DFT results

| Compound | Space group | Functional | Energy of formation [eV per atom] |
|---|---|---|---|
| RbCa2Ta3O10 | P4/mmm | r²SCAN | -3.14 |
| Sc4SnS2 | Cmcm | r²SCAN | -1.48 |